{"formula": "orthorhombic Ti₄Zr₂VNbAs₄", "sg": "Amm2", "xc": "PBEsol", "volume [Å³ per atom]": 16.3}
{"formula": "BaCaTi2O6", "sg": "P4/mmm", "xc": "PBEsol", "calculated smallest direct gap [eV]": 1.890}